Computed values

crystal & system & method & remark & result \\
\hline
N_O point defect close to the interface of amorphous HfO2 on amorphous In3GaZn2O8 & 6.4 Å deep in a-In3GaZn2O8, measured from interface 1 & r²SCAN & one site in one model; a metastable level in HSE06; the glass itself may hold the carrier; includes a wider rearrangement of the stack; the same calculation in HSE06 missed its lab check & trap energy E_T − E_V for the +1/0 transition, with respect to the a-In3GaZn2O8 valence band 0.35 eV \\
an O vacancy near the interface of amorphous Al2O3 on amorphous In3GaZn2O8 & 0.1 Å into the amorphous In3GaZn2O8 from interface 1, at a site bonded to 1 Al + 1 Ga + 1 In & HISS & one site in one model; one charge is only metastable; the glass itself may hold the carrier; a lower structure may be missing; the same calculation in HSE06 missed its lab check & trap energy E_T − E_V for the +2/0 transition, with respect to the a-In3GaZn2O8 valence band 3.62 eV \\